| Formula | Symmetry | Case | Theory | Result |
|---|---|---|---|---|
| tetragonal FeCo<sub>2</sub>PtNi<sub>4</sub> | P4mm | - | EAM (force field) | bulk modulus 182 GPa |
| GaTe | - | sheet | CHGNet 0.3.0 (machine-learned potential) | lowest optical phonon at the zone centre (negative if imaginary) 11.65 cm⁻¹ |